DFT results

With PBEsol, we obtain for MoFe4Au in F-43m (+1% biaxial strain in the (001) plane) (remark: doubtful) a magnetic moment per atom of 1.05 μ_B/atom.
With mBEEF, we obtain for Ca2NiN2 in I4/mmm (+3.6% shear strain between [001] and [110]) a magnetic moment per atom of 0.00 μ_B/atom.